HISS gives MgCd4Hg3Se8 (P3m1) a calculated electronic band gap of 1.08 eV.
LDA gives monoclinic F6KNa3Rb2 (C2) an electron band mass of 0.56 m_0.